Computed values

Calculations on the neutral Va<sub>Sb</sub> defect (5-fold site) in triclinic CsSb<sub>2</sub>Se<sub>4</sub> [P-1] (28-atom supercell, elemental reference states) with DFT (PBE) (remark: doubtful: it includes the strain energy of another functional's geometry) yield a formation enthalpy of 1.78 eV.
With DFT (PBEsol), we obtain for the (0001) surface of trigonal Te [P3121] (18.0 Å film) a specific surface energy of 0.40 J/m2.